Simulation summary

When the reaction Ru(PhEt)(chd)* → Ru(cyclo[CH2CHCHCHCHCH])(PhEt)* + H* on Ru(0001) precovered with 0.6 PhEt per nm² (1.59 nm² cell, PhEt: ethylbenzene, chd: 1,3-cyclohexadiene) is calculated with rev-vdW-DF2, the C-H bond length in the transition state (breaking bond) is 1.57 Å, the magnitude of the imaginary frequency at the transition state in the rigid-slab approximation is 866 cm-1, the total net Bader charge of the adsorbed species in the TS geometry is -0.15 e and the ZPE correction to E_a,fwd is -0.12 eV.
When the reaction MoH2Cp2* + O* → MoH2(cyclo[CCHCHCHCH])(Cp)* + OH* on Mo(110) precovered with 6.8 O per nm² (periodic surface cell of 1.75 square nanometres) is calculated with rev-vdW-DF2, the C-H bond length in the transition state (breaking bond) is 1.52 Å, the length of the forming H-O bond in the transition state is 1.17 Å, the magnitude of the imaginary frequency at the transition state in the rigid-slab approximation is 1172 cm-1 and the total net Bader charge of the adsorbed species in the TS geometry is -1.86 e.
When the reaction Ir(acac)(CO)2* → Ir(CH3C(O)CC(CH3)O)(CO)2* + H* on Ir(111) (acac: acetylacetonate) is calculated with rev-vdW-DF2, the C-H bond length in the transition state (breaking bond) is 1.48 Å, the magnitude of the imaginary frequency at the transition state in the rigid-slab approximation is 713 cm-1, the total net Bader charge of the adsorbed species in the TS geometry is -0.16 e and the ZPE correction to E_a,fwd is -0.19 eV.
When dissociation of adsorbed cyclo[CCHCH(O)CHCHCH] into cyclo[CCCH(O)CHCHCH]* and H* on Rh(211) is calculated with rev-vdW-DF2, the C-H bond length in the transition state (breaking bond) is 1.54 Å, the magnitude of the imaginary frequency at the transition state in the rigid-slab approximation is 761 cm-1, the total net Bader charge of the adsorbed species in the TS geometry is -0.81 e and the ZPE correction to E_a,fwd is -0.12 eV.